Calculated properties

InGaZnO4 in the amorphous state, O atom (neighbours Ga at 1.85 Å (which has 4 O), In at 2.09 Å (5 O), In at 2.23 Å (5 O); 2.83 Å from the defect) at an O vacancy (charge +2; the missing O was bonded to 3 In and 1 Ga; nearest metals In at 2.2 Å, Ga at 2.2 Å, In at 2.4 Å, In at 2.9 Å and Zn at 3.5 Å), convolved with a 1 eV broadening function, energies calibrated on the observed peak of ZnO; LAK with a full core hole on r2SCAN geometries (remark: such values missed their lab check; a learned potential made the glass); O K-edge absorption threshold (taken at a cross-section of 0.25 Mb): 531.71 eV; intensity-weighted mean energy of the O K-edge absorption (528–548 eV): 538.27 eV; energy of the 1st of 4 peaks in the oxygen K-edge X-ray absorption spectrum: 533.3 eV; E_peak (O K-edge XAS, 2nd of 4 peaks): 536.0 eV; energy position of peak 3 of 4 in the O K-edge absorption spectrum: 539.3 eV; O K-edge XAS peak position (4th of 4 peaks): 543.6 eV
α-Al2O3 [R-3c], F on O's site next to Mg on Al's site, in its lowest form at each charge; DD-r2SCAN (remark: not checked against measurements); minimum principal component of the elastic dipole tensor for q = 0 (positive = expansive): 5.8 eV; intermediate eigenvalue of the elastic dipole tensor in charge state 0 (positive for lattice expansion): 7.3 eV; maximum eigenvalue of the elastic dipole tensor Pij for q = 0 (positive = expansive): 10.5 eV
3C-SiC crystal (F-43m) with 1.5×10²¹ tin atoms per cubic centimeter incorporated on 3.12% of its carbon sites, neutral dopants on a regular lattice, r2SCAN cell of the dopant-free crystal, SOC off; HSE06 on r2SCAN geometries (remark: not checked against measurements; the valence band edge is ill-defined); calculated mean energy of the second-lowest Sn p level in the gap (above the valence band edge): 0.950 eV; calculated bottom of the second-lowest Sn p level in the gap (above the valence band edge): 0.950 eV; calculated top of the second-lowest Sn p level in the gap (above the valence band edge): 0.950 eV; filling of the second-lowest Sn p level in the gap: 100 %; share on Sn of the second-lowest Sn p level in the gap: 32 %
Co(NO)(a) → Co(a) + NO(a) on the CoAl(110) surface terminated by both Al and Co; harmonic transition-state theory on rev-vdW-DF2 (remark: this method missed its lab check on barriers; the program warned about an electronic state; the saddle has no imaginary mode on a rigid slab; an earlier saddle may be higher); log10 of the reverse rate constant in s⁻¹ at 300 °C, per site at unit coverages: 9.7
monoclinic (P21/c) HfO2 with Sn on 3.12% of the cation sites and uncompensated vacancies on 3.12% of the O sites, stress-free, one quasi-random Hf31SnO62 cell; r2SCAN (remark: not checked against measurements); orientationally averaged static dielectric constant, clamped cell: 18.0; orientationally averaged ε∞: 4.76; smallest eigenvalue of the static εr tensor at zero strain change: 15.1; intermediate principal value of the clamped static dielectric tensor: 18.8; highest principal component of the static clamped-strain permittivity: 20.1
the Rh adatom on fcc Rh(111), ideal cut; RPBE (remark: not checked against measurements); formation energy with respect to the bulk: 1.29 eV
In-Ga-Zn oxide (amorphous, 2:1:2 metal atomic ratio), O atom (neighbours Ga at 1.87 Å (which has 5 O), Zn at 1.92 Å (4 O), Zn at 1.98 Å (5 O); 3.32 Å from the defect) at an O vacancy (charge +1; the missing O was bonded to 1 In and 3 Zn; nearest metals In at 2.2 Å, Zn at 2.2 Å, Zn at 2.3 Å, Zn at 2.5 Å and Zn at 3.7 Å); LAK on r2SCAN geometries (remark: a learned potential made the glass; it may ionize in a larger cell; this form is never the stable one in HSE06); local s spin magnetization inside the PAW sphere: 0.005 electrons; p-electron spin moment of the atom within its PAW sphere: 0.031 electrons
cyclo[C(CH2CH3)CH2CH2CHCH] adsorbed on Ir(211); r2SCAN+rVV10//rev-vdW-DF2 (remark: the same calculation in rev-vdW-DF2 missed its lab check); formation energy relative to CH4(g) and H2(g): 4.06 eV